transition-state theory on r2SCAN+rVV10 gives tricarbonyl(trimethylenemethane)ruthenium adsorbed on model SiOCH: methylated a-SiO2, 2.8 Si-CH3 nm⁻², 1.4 OH nm⁻² (1.45 nm² cell) (remark: not checked against measurements; one patch of a glass that a learned potential made; the slab may have a lower form) a Arrhenius activation energy of molecular desorption (250 °C) of 0.50 eV, a log10 of the prefactor of molecular desorption in s⁻¹ (250 °C) of 17.4, a log10 of the rate constant of molecular desorption in s⁻¹ (150 °C) of 11.4 and a log10 of the rate constant of molecular desorption in s⁻¹ (250 °C) of 12.6.